{"formula": "Sr2AlRuO6", "sg": "Fm-3m", "xc": "HSE", "computed min. direct gap [eV]": 2.10}
{"formula": "tetragonal RuNa4O4", "sg": "I4/m", "xc": "HSE", "computed min. direct gap [eV]": 2.08}
{"formula": "hexagonal AuGeN", "sg": "P6_3mc", "xc": "r²SCAN", "computed min. direct gap [eV]": 0.39}
{"formula": "Ag4RuO5", "sg": "P-1", "xc": "HSE", "computed min. direct gap [eV]": 1.54, "mass density [g/cm³]": 7.18}